Computed values

- BaRh$_{6}$Si$_{4}$ (P$\bar{6}$m2, #187): vdW-DF-cx calculated band gap 0.00 eV
- In$_{2}$AsN (P4/mmm, #123), external pressure of 8 GPa: DFT-r2SCAN calculated band gap 0.00 eV
- TaW$_{2}$MoAs$_{4}$ (Pmm2, #25): DFT-HSE06 calculated band gap 0.00 eV
- Ga$_{2}$CO (R$\bar{3}$m, #166): DFT-HSE06 calculated band gap 0.22 eV
- ordered Mg$_{0.5}$Zn$_{0.5}$Se (R$\bar{3}$m, #166), (0001) in-plane biaxial strain of -2%: DFT-r2SCAN calculated band gap 0.75 eV
- Pt$_{4}$AgTiCu$_{4}$ (Pmmm, #47): DFT-HSE06 calculated band gap 0.00 eV
- NaAg$_{3}$HfS$_{4}$ (P$\bar{4}$3m, #215), +2.25% shear, axes [001] and [110]: HSE12s calculated band gap 2.49 eV
- rutile SnO$_{2}$, +3% shear, axes [001] and [110]: SOGGA calculated band gap 0.92 eV [lab value: SnO2 (P42/mnm): band gap = 3.5 eV (n-type electrode)]